Simulation summary

Formula & Space group & Case & Theory & Result \\
\hline
Ge & R-3m & - & LDA (VWN) & density of states N(E) averaged over approximately E$_{F}$ ± 0.2 eV 0.469 states/eV per atom; average Fermi velocity 14.13 10⁵ m/s \\
tetragonal NiPt$_{3}$ & P4/mmm & - & MS-B86bl & density of states N(E) averaged over approximately E$_{F}$ ± 0.2 eV 0.953 states/eV per atom; average Fermi velocity 4.378 10⁵ m/s; spin polarization near the Fermi level -5.90 %; maximum site-projected spin moment 1.029 Bohr magnetons \\
orthorhombic V$_{2}$ZrC & Cmcm & using the TaV$_{2}$C cell parameters & DFT-r2SCAN & density of states N(E) averaged over approximately E$_{F}$ ± 0.2 eV 0.670 states/eV per atom \\
rhombohedral Co$_{3}$PtNbTa & R3m & - & MS1 & density of states N(E) averaged over approximately E$_{F}$ ± 0.2 eV 1.062 states/eV per atom \\
tetragonal Cu$_{3}$Au & I4/mmm & +3% strain applied along the [001] axis & HLE17 & density of states N(E) averaged over approximately E$_{F}$ ± 0.2 eV 0.251 states/eV per atom; average Fermi velocity 12.34 10⁵ m/s \\
AgScInAl & Pmmm & on the lattice of MgScInAl & DFT-PBEsol & density of states N(E) averaged over approximately E$_{F}$ ± 0.2 eV 0.567 states/eV per atom; average Fermi velocity 5.919 10⁵ m/s \\
monoclinic WVGe$_{4}$ & C2/m & ε$_{biax}$ = -2.4% in the (100) plane & DFT-PBEsol & density of states N(E) averaged over approximately E$_{F}$ ± 0.2 eV 0.361 states/eV per atom; strain energy E$_{s}$ 20.96 meV atom⁻¹; mean in-plane normal stress in the tension-positive convention -9.812 GPa \\
monoclinic Co$_{3}$FeV$_{2}$ & C2 & ε$_{biax}$ = +4.5% in the (001) plane & DFT-PBEsol & density of states N(E) averaged over approximately E$_{F}$ ± 0.2 eV 1.243 states/eV per atom; spin polarization near the Fermi level -26.22 %; maximum site-projected spin moment 2.057 Bohr magnetons; mean in-plane normal stress in the tension-positive convention 15.61 GPa \\
CaLa2Ag6 & P6/mmm & -2.4% uniaxial strain along [11-20], other dimensions held & DFT-HSE06 & density of states N(E) averaged over approximately E$_{F}$ ± 0.2 eV 0.596 states/eV per atom; strain energy E$_{s}$ 3.657 meV atom⁻¹; stress along the uniaxial loading direction (positive for tension) -2.119 GPa \\
tetragonal NbTaY$_{2}$Si$_{2}$ & P$\bar{4}$m2 & - & DFT-HSE06 & density of states N(E) averaged over approximately E$_{F}$ ± 0.2 eV 0.894 states/eV per atom \\
rhombohedral Bi$_{3}$Be$_{4}$Na & R$\bar{3}$m & - & SCAN & density of states N(E) averaged over approximately E$_{F}$ ± 0.2 eV 0.123 states/eV per atom \\
orthorhombic Cu$_{2}$Sr$_{3}$O$_{5}$ & Immm & - & SCAN+rVV10 & density of states N(E) averaged over approximately E$_{F}$ ± 0.2 eV 0.226 states/eV per atom \\
tetragonal InAg$_{2}$BaSe$_{4}$ & I$\bar{4}$2m & - & r²SCAN+SOC & density of states N(E) averaged over approximately E$_{F}$ ± 0.2 eV 0.333 states/eV per atom \\
rhombohedral InDySe$_{2}$ & R$\bar{3}$m & - & DFT-HSE06 & density of states N(E) averaged over approximately E$_{F}$ ± 0.2 eV 0.907 states/eV per atom; spin polarization near the Fermi level -85.65 %; maximum site-projected spin moment 4.764 Bohr magnetons \\
cubic RuLa$_{3}$Mg & Pm$\bar{3}$m & ε$_{biax}$ = -0.5% in the (001) plane & AM05 & density of states N(E) averaged over approximately E$_{F}$ ± 0.2 eV 0.922 states/eV per atom; strain energy E$_{s}$ 0.351 meV atom⁻¹; mean in-plane normal stress in the tension-positive convention -0.432 GPa \\
rhombohedral Sn$_{6}$NO & R$\bar{3}$ & - & vdW-DF-cx & density of states N(E) averaged over approximately E$_{F}$ ± 0.2 eV 0.544 states/eV per atom \\
Hf2V3Rh & R-3m & +1% biaxial strain in the (0001) plane, other dimensions held & DFT-PBEsol & density of states N(E) averaged over approximately E$_{F}$ ± 0.2 eV 0.695 states/eV per atom; strain energy E$_{s}$ 3.779 meV atom⁻¹; mean in-plane normal stress in the tension-positive convention 3.746 GPa \\
Ag2Cu3CoSn2 & Pm & - & DFT-r2SCAN & density of states N(E) averaged over approximately E$_{F}$ ± 0.2 eV 0.486 states/eV per atom \\
orthorhombic CoV$_{5}$ & Cmmm & ε$_{biax}$ = +1.5% in the (001) plane & DFT-r2SCAN & density of states N(E) averaged over approximately E$_{F}$ ± 0.2 eV 0.874 states/eV per atom; strain energy E$_{s}$ 3.916 meV atom⁻¹; mean in-plane normal stress in the tension-positive convention 3.289 GPa \\
orthorhombic BiInZr$_{4}$ & Cmmm & - & DFT-PBEsol & density of states N(E) averaged over approximately E$_{F}$ ± 0.2 eV 0.842 states/eV per atom \\
hexagonal Ni$_{7}$Fe & P$\bar{6}$m2 & - & DFT (LDA) & density of states N(E) averaged over approximately E$_{F}$ ± 0.2 eV 1.377 states/eV per atom; spin polarization near the Fermi level -74.96 %; Voigt–Reuss–Hill shear modulus 98.18 GPa; E$_{VRH}$ 260.5 GPa; elastic modulus C$_{11}$ 402.0 GPa; elastic modulus C$_{12}$ 189.0 GPa \\
orthorhombic AlNbHf$_{2}$ & Cmcm & -3% axial strain along [001] at fixed cross-section & r²SCAN+SOC & density of states N(E) averaged over approximately E$_{F}$ ± 0.2 eV 0.758 states/eV per atom \\
monoclinic TiMoTe$_{4}$ & P2/m & - & rev-vdW-DF2 & density of states N(E) averaged over approximately E$_{F}$ ± 0.2 eV 0.765 states/eV per atom \\
tetragonal Cu$_{4}$Ni$_{5}$Rh & P4/mmm & - & DFT (LDA) & density of states N(E) averaged over approximately E$_{F}$ ± 0.2 eV 1.439 states/eV per atom; maximum site-projected spin moment 0.383 Bohr magnetons \\